Simulation summary

aqueous cleavage of the Si-O bond of Si(OH)2-O in the ring Si(OH)2O(SiH2O)2 (a cluster model of strained SiO2) by acid hydrolysis with H3O⁺, extra explicit waters: 3, etchant: 1 M, mechanism: associative / ωB97M-V/SMD//B3LYP-D4 (remark: this method missed its lab check; in ωB97M-V/SMD it lies below a neighboring minimum, so is no barrier from that side; probably too high, as the hydronium must stay beside the bond) / Gibbs energy of the first transition state relative to the separated reactants (Si-O forms, 25 °C) 69.5 kJ/mol / Gibbs energy of the second transition state relative to the separated reactants (H transfer, 25 °C) 91.0 kJ/mol / Gibbs energy of the third transition state relative to the separated reactants (Si-O breaks and H transfer, 25 °C) 91.1 kJ/mol
SiBr2Cl2* dissociation into SiBr2Cl* and Cl* on the Si-terminated C49-TiSi2(021) surface (a < c < b) / optB88-vdW//rev-vdW-DF2 (remark: the same calculation in rev-vdW-DF2 missed its lab check) / activation barrier from the adsorbed reactant 0.56 eV / energy of the transition state relative to the gas-phase reactant 0.04 eV
aqueous-phase reaction of H2SO4 with Ge(OH)3(OSiH3) to form S(O)2(OH)(OGe(OH)3) and SiH3(OH), undissociated species, c = 1 mol/L, pure H2O as implicit solvent only / r2SCAN-D4/SMD//B3LYP-D4 (remark: checked against only a few measurements) / Gibbs energy of reaction at 25 °C 6.1 kJ/mol
Al (Fm-3m, #225), H–vacancy complex / PBEsol on rescaled r2SCAN geometries (remark: not checked against measurements) / log10 of the vacancies per host atom needed to trap half of the H (100 °C) -5.8 / log10 of the vacancies per host atom needed to trap half of the H (400 °C) -3.4 / log10 of the vacancies per host atom needed to trap half of the H (800 °C) -2.2
adsorbed AlH2(Me-amd) on the mixed Al/Sc-terminated Al3Sc(111) surface, Me-amd: N,N'-dimethylacetamidinate / rev-vdW-DF2 (remark: some starts fell apart, so it may be short-lived) / shortest bond from adsorbate Al to surface Al 2.67 Å / shortest bond from adsorbate Al to surface Sc 2.92 Å / shortest bond from adsorbate C to surface Sc 2.72 Å / shortest bond from adsorbate H to surface Sc 2.02 Å / shortest bond from adsorbate N to surface Al 2.04 Å / shortest bond from adsorbate N to surface Sc 2.42 Å
clean Si0.75Ge0.25(001)-2×1, band of the scissor of SiH2 bonded to two Si (mixed with the scissor of SiH2 bonded to Si; one mode per cell) at the reacting site after the step Si2H6(g) → Si2H5* + H* (at the two atoms of one dimer (bare Si and bare Si)), slab model with a cell area of 2.4 nm² / rev-vdW-DF2 (remark: not checked against measurements; the product may have lower forms) / infrared intensity (per cell, field normal to the surface) 42 km/mol
an isolated pair of neutral F and V atoms, lowest electronic state found, head-on collision, by centre-of-mass energy / scalar-relativistic Hartree-Fock (remark: not checked against measurements) / distance of closest approach (at 1000 eV) 0.3839 Å / distance of closest approach (at 3000 eV) 0.2369 Å
4H-SiC, oxygen replacing carbon neighboring the hydrogen interstitial, polytype 4H, defect charge -1, local symmetry C1 / DFT (r2SCAN) / mean distance from H to 2 Si neighbours (for the defect's H) 1.626 Å / bond length O-Si (the shortest at the defect) 1.625 Å / net spin moment 0 μB
amorphous HfO2 with 6.7 OH per nm², tetrakis(tert-butoxo)hafnium adsorbed on a full inhibitor layer of (dimethylamino)trimethylsilane (bound by SiMe3(NMe2) + H* → SiC3H9* + C2H7N; 2.5 per nm²), 1.19 nm² cell, gas at 10 Pa / transition-state theory on rev-vdW-DF2//r2SCAN+rVV10 (remark: not checked against measurements; crowded by its periodic images; one patch of a glass that a learned potential made; with estimated vibrations) / log10 of the equilibrium fractional coverage by the intact molecule, ignoring reactions (250 °C) -9.9
zinc-blende AlAs (F-43m), H on As's site, charge +2, H relaxed off the site, no free-carrier scattering / HSE06 (partly with r2SCAN force constants) + T-matrix and Boltzmann transport (remark: the same calculation in r2SCAN missed its lab check on dopants that give free carriers; the defect's scattering is probably a little low) / threshold defect concentration (lowering the lattice thermal conductivity at 300 K by 10%) 1.8e+18 cm⁻³ / threshold defect concentration (lowering the lattice thermal conductivity at 300 K by 50%) 2.2e+19 cm⁻³
a-InGaZnO4 (cooling rate 3 K/ps), Zn atom (bonded to 4 O; 3.75 Å from the defect) at an O vacancy (charge +2; the missing O was bonded to 2 In and 1 Ga; nearest metals In at 2.5 Å, In at 2.6 Å, Ga at 2.6 Å, Ga at 3.2 Å and Zn at 3.2 Å) / LAK on r2SCAN geometries (remark: such values missed their lab check; a learned potential made the glass) / quadrupole coupling C_Q of ⁶⁷Zn 18.6 MHz
amorphous indium gallium zinc oxide with an atomic ratio of In:Ga:Zn = 2:2:1, O atom (bonded to 2 Ga and 2 Zn; 3.06 Å from the defect) at interstitial H (charge -1; as a hydroxyl; nearest metals Zn at 2.3 Å, Zn at 2.4 Å, Ga at 2.7 Å, Zn at 2.7 Å and Ga at 2.7 Å) / DFT (r2SCAN) (remark: not checked against measurements; a learned potential made the glass; the structure isn't a minimum in HSE06; metals trap two of the electrons, and in HSE06 such forms are almost never as stable as charge +1; without the cell's charged background, about 0.2 eV higher per unit of positive charge; with the core hole its sign may differ) / initial-state O 1s binding-energy shift (relative to its element's mean in the defect-free film) 0.16 eV / initial-state O 1s binding-energy shift (relative to the same atom without the defect) 0.01 eV